Simulation summary

Compound & Symmetry & Functional & Remark & Alloy formation enthalpy from the Pm$\bar{3}$m parent compounds Ba$_3$AlO and Sr$_3$AlO [meV per atom] \\
\hline
Ba2SrAlO & P4/mmm & DFT (PBEsol) & doubtful: the cell and its end members may not have kept one structure & 2.535 \\